First-principles data

[r2SCAN] zinc blende GaP, complex of O at the P position and Si at the Ga position, charge state 0 (remark: such values missed their lab check, which had only other elements; one k-point can split like atoms by about 0.3 eV): initial-state shift in Ga 2p core-electron binding energy (ΔCEBE) from its perfect-crystal value, for a single atom 4.0 Å from the defect center = 0.13 eV, initial-state shift in P 2p core-electron binding energy (ΔCEBE) from its perfect-crystal value, for a single atom 4.4 Å from the defect center = 0.12 eV, initial-state shift in Ga 2p core-electron binding energy (ΔCEBE) from its perfect-crystal value, for a single atom 5.1 Å from the defect center = 0.29 eV, initial-state shift in Ga 2p core-electron binding energy (ΔCEBE) from its perfect-crystal value, for a single atom 5.7 Å from the defect center = -0.23 eV